Relaxed structures from a DFT study of the gas-phase protolysis NbF5 + PH3 → Nb(PH2)F4 + HF

They can include metastable forms and fragments. Learned potentials proposed many of the starting structures.

A free molecule (4 F, 2 H, 1 Nb and 1 P atoms, singlet), relaxed in ωB97X-D3(BJ):
8
pbc="F F F"
Nb -0.439 0.316 0.644
F 0.841 0.954 1.803
F -2.258 0.395 0.917
F -0.338 -1.431 1.299
F -0.449 1.869 -0.397
P 0.26 -0.752 -1.484
H 1.22 -1.619 -0.909
H 1.163 0.268 -1.873

The reactants' complex (5 F, 3 H, 1 Nb and 1 P atoms, singlet), relaxed in ωB97X-D3(BJ):
10
pbc="F F F"
Nb -0.204 0.575 1.082
F 0.031 -1.189 1.672
F -1.947 0.115 0.567
F 1.659 0.744 1.024
F -0.559 1.397 2.691
F -0.312 2.051 -0.064
P 0.26 -0.692 -1.317
H 1.587 -0.981 -1.684
H -0.325 -1.961 -1.481
H -0.19 -0.058 -2.49
